DFT results

When hexagonal AsLaPt in P6_3/mmc, hexagonal is calculated with r2SCAN+D3(BJ), the near-Fermi-level density of states (DOS, window half-width ≈ 0.4 eV) is 0.303 states/eV per atom.
We ran AM05 on rhombohedral Ag5CuSn6 in R-3, rhombohedral and found that its near-Fermi-level density of states (DOS, window half-width ≈ 0.4 eV) is 0.381 states/eV per atom.
We ran DFT-HSE06 on monoclinic Bi8HfIn7 in C2, monoclinic (closely spaced dopants) and found that its near-Fermi-level density of states (DOS, window half-width ≈ 0.4 eV) is 0.420 states/eV per atom.
We ran DFT-PBEsol on a neutral Te-on-Y antisite defect (next to 4 Bi and 2 Te) in tetragonal Bi4TeY5 in I4/m, tetragonal (30 atoms per supercell) (remark: doubtful) and found that its near-Fermi-level density of states (DOS, window half-width ≈ 0.4 eV) is 0.309 states/eV per atom.
When Cd on the Tl site in trigonal F6TcTl2 in P-3m1, trigonal (sublattice concentration 1/6) is calculated with DFT (LDA) (remark: doubtful: the average over energy may be far from the value at the Fermi level itself, and can even change the other way), the near-Fermi-level density of states (DOS, window half-width ≈ 0.4 eV) is 0.899 states/eV per atom.
We ran DFT-r2SCAN on a neutral missing Fe atom (13-fold site) in rhombohedral Fe17Y2 (38 atoms per supercell) and found that its near-Fermi-level density of states (DOS, window half-width ≈ 0.4 eV) is 0.670 states/eV per atom, its spin polarisation of the electronic states near the Fermi level is -58.69 %, its total magnetic moment per cell is 83.93 Bohr magnetons and its largest atomic spin magnetic moment is 3.141 Bohr magnetons.
We ran DFT (LDA) on triclinic ordered Hf0.4Zr0.6Se1.4Te0.6 in P1, triclinic and found that its near-Fermi-level density of states (DOS, window half-width ≈ 0.4 eV) is 0.228 states/eV per atom.
We ran DFT-PBEsol on rhombohedral Cl6RbW in R-3m, rhombohedral (remark: doubtful: the cells may be in different spin or electronic states, so their differences needn't come from the stated change) and found that its near-Fermi-level density of states (DOS, window half-width ≈ 0.4 eV) is 0.870 states/eV per atom.
We ran DFT-PBEsol on a neutral K-on-Fr antisite defect in cubic F6Fr2KRu in Fm-3m, cubic (30 atoms per supercell) and found that its near-Fermi-level density of states (DOS, window half-width ≈ 0.4 eV) is 0.459 states/eV per atom, its spin polarisation of the electronic states near the Fermi level is -82.72 %, its total magnetic moment per cell is 3 Bohr magnetons and its largest atomic spin magnetic moment is 0.691 Bohr magnetons.
When a neutral Mn vacancy in Ti2MnFeRh2Al2 in P-4m2 (32-atom cell) is calculated with DFT-r2SCAN, the near-Fermi-level density of states (DOS, window half-width ≈ 0.4 eV) is 0.357 states/eV per atom, the spin polarisation of the electronic states near the Fermi level is -41.38 %, the total magnetic moment per cell is 4.332 Bohr magnetons and the largest atomic spin magnetic moment is 3.469 Bohr magnetons.
We ran DFT-PBEsol on Au on the Ir site (site 2 of 3) in orthorhombic Ir2RhW in Amm2, orthorhombic (sublattice concentration 1/16) and found that its near-Fermi-level density of states (DOS, window half-width ≈ 0.4 eV) is 0.626 states/eV per atom.
When Ge on the Pb site in cubic CPbY3 in Pm-3m, cubic (sublattice concentration 1/8) is calculated with r2SCAN+SOC, the near-Fermi-level density of states (DOS, window half-width ≈ 0.4 eV) is 0.419 states/eV per atom.
When Zr substituting for Y in Mg3YPd4 in P4/mmm (1 in 4) is calculated with DFT-r2SCAN, the near-Fermi-level density of states (DOS, window half-width ≈ 0.4 eV) is 0.392 states/eV per atom.
We ran HSEsol on tetragonal Sn3Yb5 in I4/mcm, tetragonal and found that its near-Fermi-level density of states (DOS, window half-width ≈ 0.4 eV) is 0.617 states/eV per atom.
We ran DFT-HSE06 on Y substituting for Ba (site 2 of 2) in 6H-BaFeO3 in P63/mmc (1 in 6) and found that its near-Fermi-level density of states (DOS, window half-width ≈ 0.4 eV) is 0.001 states/eV per atom, its total magnetic moment per cell is 21 Bohr magnetons and its largest atomic spin magnetic moment is 4.066 Bohr magnetons.
When monoclinic Pt2S4SeTaTe in Cm, monoclinic is calculated with rev-vdW-DF2, the near-Fermi-level density of states (DOS, window half-width ≈ 0.4 eV) is 0.297 states/eV per atom and the ΔH_mix relative to TaPt2Se5Te (Cm) and TaPt2S5Te (Cm) is -17.21 meV atom⁻¹.
We ran DFT-PBEsol on Cr on the Nb site in tetragonal Nb2Pd9Sb in P4/mmm, tetragonal (sublattice concentration 1/4) and found that its near-Fermi-level density of states (DOS, window half-width ≈ 0.4 eV) is 0.605 states/eV per atom, its spin polarisation of the electronic states near the Fermi level is 19.64 %, its total magnetic moment per cell is 3.878 Bohr magnetons and its largest atomic spin magnetic moment is 3.397 Bohr magnetons.
We ran DFT-HSE06 on tetragonal Nb3Ni4Ti in I4mm, tetragonal and found that its near-Fermi-level density of states (DOS, window half-width ≈ 0.4 eV) is 0.420 states/eV per atom and its ΔH_mix relative to TiNi (P4/nmm) and NbNi (P4/nmm) is -41.52 meV atom⁻¹.
When a neutral Ga vacancy in VFeCoGa in F-43m (32-atom cell) is calculated with DFT-r2SCAN (remark: doubtful), the near-Fermi-level density of states (DOS, window half-width ≈ 0.4 eV) is 0.685 states/eV per atom, the spin polarisation of the electronic states near the Fermi level is 4.50 %, the total magnetic moment per cell is 12 Bohr magnetons and the largest atomic spin magnetic moment is 2.266 Bohr magnetons.
We ran rev-vdW-DF2 on Sn on the Ga site in tetragonal CuGa2Ir2MnTi2 in P-4m2, tetragonal (sublattice concentration 1/8) and found that its near-Fermi-level density of states (DOS, window half-width ≈ 0.4 eV) is 0.367 states/eV per atom.
When W on the Nb site in CrSi2-type niobium digermanide (sublattice concentration 1/9) is calculated with DFT-PBEsol, the near-Fermi-level density of states (DOS, window half-width ≈ 0.4 eV) is 0.358 states/eV per atom.
We ran DFT-r2SCAN on Sb substituting for Te (site 2 of 2) in Pt2SSe2Te in Pm (1 in 4) and found that its near-Fermi-level density of states (DOS, window half-width ≈ 0.4 eV) is 0.206 states/eV per atom.
We ran r2SCAN+D3(BJ) on vanadium on the Ti site in monoclinic ordered Hf0.5Ti0.5Se2 in P2/m, monoclinic (sublattice concentration 1/4) and found that its near-Fermi-level density of states (DOS, window half-width ≈ 0.4 eV) is 0.237 states/eV per atom, its spin polarisation of the electronic states near the Fermi level is 42.89 %, its total magnetic moment per cell is 1.47 Bohr magnetons and its largest atomic spin magnetic moment is 1.610 Bohr magnetons.
We ran OFR2 on N substituting for As in NiAs-type AlAs in P63/mmc (1 in 24) and found that its near-Fermi-level density of states (DOS, window half-width ≈ 0.4 eV) is 0.222 states/eV per atom.